DFT results

compound & case & method & remark & segregation energy from the sixth atomic layer to the top atomic layer, negative if favourable [eV] & segregation energy, 6th atomic layer → 2nd atomic layer (negative = favourable) [eV] & E$_{seg}$ (layer 6 → layer 3), negative if favorable [eV] & E(layer 4) − E(layer 6) [eV] \\
\hline
clean InSb(110) & neutral S atom on Sb's site, 1.80 nm² cell & r²SCAN+rVV10 & this method missed its lab check & -0.61 & -0.24 & 0.02 & -0.06 \\